First-principles data

Task: estimate the hybrid DFT (HSE06) result for a (20-1)-oriented surface of W2NdRbO8 in C2/c, No. 15 (outermost layer O (out of 3 O), subsurface 2 O (out of 3 O), W, O, RbNd, O, W, 3 O, 3 O and W, from the bulk band edges) (remark: 4f levels left out).
Answer: electron affinity 2.36 eV